First-principles data

According to r2SCAN, InSb2Se4Cl (C2/m) has a formation enthalpy of -0.56 eV per atom.

At the r2SCAN level, AlOs6Sc4Si (P-3m1) (remark: the magnetic order is undecided) shows a magnetic moment of 0.21 Bohr magnetons per atom.

At the r2SCAN+rVV10 level, SrCsAsSe4 (P21) shows a lattice thermal conductivity along the most conductive direction at room temperature (BTE, r2SCAN) of 0.64 W/m·K.

At the r2SCAN+rVV10 level, OsK2O2F4 (I4/mmm) shows a maximum phonon frequency ω_max at the Gamma point (no NAC) of 956 cm-1, a strength of the most intense infrared absorption line normalised to the summed strength of all lines of 34 %, an integrated intensity of the strongest infrared band of 624 km/mol per formula unit and a volume-normalized sum of all IR mode intensities of 13.51 km/mol per Å³.

According to r2SCAN, GaScYSbO7 (Ima2) has an elastic shear modulus of 92 GPa and a Young's modulus E of 231 GPa.

According to r2SCAN+rVV10, InLiF2 (I4/mcm) has a formation enthalpy of -2.46 eV per atom.

At the r2SCAN level, PbTa2C (P63/mmc) shows a B_0 of 150 GPa.

According to r2SCAN+rVV10 with the gap of HSE06, with independent particles, NaGe3N4 (Pbca) has a film extinction coefficient at 193 nm of 0.97 and a film n at 193 nm of 2.57.

At the r2SCAN level, MgBeSiO4 (Pnma) shows an atomic volume of 8.5 Å³/atom.

At the r2SCAN level, Al3Os2 (I4/mmm) shows a 300 K resistivity of 8-nm-wide square nanowires calculated with the r²SCAN functional of 17.9 micro-ohm cm.

According to r2SCAN, a (100)-oriented Ni2TcNb5B6 surface (Cm) (without spin polarization) has a γ_surf of 3.13 J/m^2.

According to HSE06, GaIn7Se8 (R3m) has a calculated bandgap of 1.28 eV.

According to HSE06, In6Er7Tl3O24 (R-3) (remark: 4f levels left out) has a calculated smallest direct gap of 2.65 eV and a calculated electronic band gap E_g with SOC included of 2.64 eV.

At the r2SCAN+rVV10 level, NbNaS2 (P63/mmc) shows a magnetic moment of 0.00 Bohr magnetons per atom.

According to r2SCAN+rVV10, a (101)-oriented SnAg3Ge3SiP6 surface (I222) (remark: may be polar) has a γ_surf of 1.05 J/m^2.

At the r2SCAN level, a (110)-oriented Be2ZnHgS4 surface (I-42m) shows a γ_surf of 0.47 J/m^2.

According to strained cells' levels (r2SCAN, without spin-orbit coupling), KNaGa2BiSb7 (Pmn21) (temperature: 600, bands: hse06, carriers: electrons, doping: 19) has a CBM deformation potential E_def of 3.6 eV.

According to r2SCAN+rVV10, LiMgIn3As4 (P-4m2) has a magnetic moment of 0.00 Bohr magnetons per atom.

According to r2SCANh, CdP2 (cadmium diphosphide) (I4122) has a magnetic moment of 0.00 Bohr magnetons per atom.

According to r2SCAN, La4BaSi3O13 (P63) has a mass density of 5.38 g cm⁻³, a ΔE vs. competing phases of -23 meV atom⁻¹ and a cohesive energy of 6.81 eV per atom.

According to r2SCAN, RhSi2 (Fm-3m) (spin-orbit: if heavy) has a r2SCAN square-wire resistivity ρ (w = 8 nm, T = 300 K, any SOC correction included) of 31.1 micro-ohm cm.

At the r2SCAN level, Hf4CN3 (Cmmm) shows a formation enthalpy of -1.74 eV per atom.

At the r2SCAN level, Al2ScLuO6 (Pmn21) shows an elastic shear modulus of 129 GPa and a Young's modulus E of 325 GPa.

At the r2SCAN level, Mn2MgCaO4 (Pc) shows a formation enthalpy of -2.42 eV per atom.